compound; symmetry; system; functional; surface energy σ [J m-2]
Sr-Pt-Zn compound SrPtZn; P-6m2; (11-20) slab, thickness t = 6.5 Å; r²SCAN; 0.95